{"formula": "Ga1 In1 O4 Zn1", "sg": "P2/m, monoclinic", "case": "V_In defect, cation-ordered structure, In site coordinated by 6 O, average distance 2.19 Å, total magnetic moment 1 μB for q = -2 and 0 μB for q = -3", "xc": "HISS", "remark": "such values missed their lab check", "relaxation energy in charge state -2, from the equilibrium geometry of charge state -3 [eV]": 1.27, "Huang–Rhys S of the final charge state -2 after a vertical transition at the geometry of charge state -3": 40, "effective phonon energy at charge -2, -2/-3 configuration coordinate [meV]": 28, "relaxation energy in charge state -3, from the equilibrium geometry of charge state -2 [eV]": 1.38, "Huang–Rhys S of the final charge state -3 after a vertical transition at the geometry of charge state -2": 38, "effective phonon energy at charge -3, -2/-3 configuration coordinate [meV]": 33}
{"formula": "Zn(CH₃)₂ + Si₂H₆ → ZnH(CH₃) + CH₃SiH₂SiH₃ (gas-phase ligand exchange)", "xc": "r2SCAN-D4//ωB97X-D3(BJ)", "remark": "not checked against measurements", "enthalpy of activation at 298 K (singlet pathway, from separated reactants) [kJ/mol]": 126.8}
{"formula": "amorphous Si3N4 with 4.3 NH2 and 4.3 NH per nm²", "case": "MoO2Cl2 adsorbed on a full inhibitor layer of HCOOH (bound by HCOOH + NH2* → CHO2* + NH3; 4.3 per nm²), 1.16 nm² cell, gas at 10 Pa", "xc": "transition-state theory on r2SCAN+rVV10", "remark": "not checked against measurements; one patch of a glass that a learned potential made; the slab has a lower form; with estimated vibrations", "log10 θ_eq of the intact molecule at 400 °C, neglecting reactions": -6.8}
{"formula": "isolated neutral Ni–Zr diatomic system", "case": "zirconium projectile, nickel target at rest, energies in the laboratory system, classical scattering by the repulsive branch of the lowest state identified", "xc": "scalar-relativistic r2SCAN", "remark": "not checked against measurements", "S_n at 255 eV [eV Å²]": 444, "S_n at 766 eV [eV Å²]": 860, "S_n at 2554 eV [eV Å²]": 1660, "S_n at 7663 eV [eV Å²]": 2630}
{"formula": "bare Mo(110) versus methylated amorphous SiO2 (a model of SiOCH), with 2.8 Si-CH3 and 1.4 OH per nm²", "case": "initial uptake of bis(ethylcyclopentadienyl)ruthenium after the inhibitor butanal (100 Pa; a layer with a one-molecule gap in each cell wherever it stays), precursor at 10 Pa", "xc": "transition-state theory on optB88-vdW//r2SCAN+rVV10 (no better than guessing on published processes)", "remark": "r2SCAN+rVV10 missed its lab check on sticking probabilities; first steps on ideal surfaces, not a film's selectivity; one patch of a glass that a learned potential made; the slab may have a lower form; this approach missed its lab check on selectivity; uptake on Mo(110) may be too high; uptake on SiOCH may be too high", "base-10 logarithm of the uptake rate on Mo(110) relative to SiOCH at 250 °C": 0.3, "base-10 logarithm of the uptake rate on Mo(110) relative to SiOCH at 350 °C": -0.5}
{"formula": "bare monoclinic HfO2(001)", "case": "surface Hf atom (bonded to 6 O, and to Cl of the adsorbate; 1.1 Å below the adsorbate-free surface's top heavy atom) beside reacted TiCl4 (split into Cl3Ti (on Hf and O) and Cl (on Hf)), coverage 0.95 per nm²", "xc": "PBEsol ΔSCF on r2SCAN+rVV10 geometries", "remark": "its lab check passed, but had no case like this; the surface is metastable, as it has a lower form; its calibration, in a metal, may not carry over; other products may be lower; less sure for a transition metal in a compound", "hafnium 4f7/2 ionisation energy referred to the adsorbate-free surface's vacuum level after calibration against a single measured line [eV]": 21.63}
{"formula": "wurtzite AlN with Sc on 27.1% of the cation sites", "case": "(0001) film at +1% biaxial strain, one quasi-random Al35Sc13N48 cell, single domain", "xc": "r2SCAN", "remark": "not checked against measurements", "piezoelectric strain coefficient d33,f of a clamped thin film, normal to the film plane [pm/V]": 11.39}
{"formula": "Si₂₇C₁₈O₄₅H₅₄ supercell representing low-k OSG (SiCOH) with 2 terminal methyls per 3 Si", "case": "reaction Si-CH3 + HCl → Si-Cl + CH4 of one molecule with one Si-CH3 bond, for one 1.85 Å Si–C bond selected for low product energy, attacked Si coordinated by 3 O and 1 C, leaving C by 3 H and 1 Si, at 111°, 111° and 111° to the breaking bond", "xc": "PBE0-D3(BJ) on r2SCAN+rVV10 geometries", "remark": "the glass is a bond-switching model", "calculated E_g(Γ) before the molecule arrives [eV]": 7.97, "calculated E_g (supercell, Γ, pre-reaction complex) [eV]": 8.02, "calculated E_g(Γ) at the transition state [eV]": 5.65, "calculated cell bandgap at the Γ point after the reaction [eV]": 8.02}
{"formula": "polar orthorhombic (Pca21) Hf₀.₅Zr₀.₅O₂ with Mg on 3.12% of the cation sites and compensating vacancies on 1.56% of the O sites", "case": "0% biaxially strained (001) film, disorder represented by a single Zr₁₆Hf₁₅MgO₆₃ SQS, concerted polarization flip along the tetragonal pathway", "xc": "HSE06 on r2SCAN+rVV10 geometries", "calculated band-gap energy (at the transition state) [eV]": 5.60}
{"formula": "(Al + Ta)-doped rutile TiO₂ (8-f.u. cell, Ti sites substituted with 4 Al and 4 Ta)", "case": "lowest-energy configuration found, zero stress, space group P4̄21m, axes of the ideal rutile cell with a ≤ b", "xc": "LDA", "remark": "the same calculation in PBEsol on the r2SCAN+rVV10 structure missed its lab check", "aa component of the electronic dielectric tensor": 4.68, "electronic dielectric constant ε_∞ along b": 4.68, "clamped-ion dielectric constant in the c direction": 4.89}
{"formula": "Ti-doped monoclinic Hf₀.₅Zr₀.₅O₂ (P21/c) with 6.25% of cation sites substituted", "case": "lattice-matched to the polar phase's (001) plane under 0% biaxial strain, own minimum-energy orientation, cation disorder from a single Hf₁₅Zr₁₅Ti₂O₆₄ SQS", "xc": "r2SCAN+rVV10", "Bader charge of Ti (average) [e]": 2.35, "Bader charge of Hf (average) [e]": 2.72, "Bader charge of Zr (average) [e]": 2.68, "Bader charge of O (average) [e]": -1.34}
{"formula": "reaction RhCp(CO)2(g) + 5 NH3(g) → Rh(s) + 5 HCN(g) + 2 CO(g) + 15/2 H2(g)", "xc": "ωB97M(2) with measured sublimation enthalpies", "remark": "the same calculation in ωB97M-V missed its lab check", "heat of reaction at 298 K (ΔH) [eV]": 9.06}